DFT results

Q: What does r2SCAN+rVV10 give for the etch step (*Si)2(*SiCl)SiCl + HCl(g) → (*Si)2SiCl2 + *SiHCl (HCl breaking the Si-Si dimer bond) on Cl-terminated Si(100)-(2×1), one Cl per dimer atom (cell area 1.18 nm²) (remark: not checked against measurements)?
A: The E_ads of the reactant prior to reaction (more negative = stronger binding) is -0.15 eV and the reaction energy ΔEr from the isolated reactants to the product is -0.10 eV.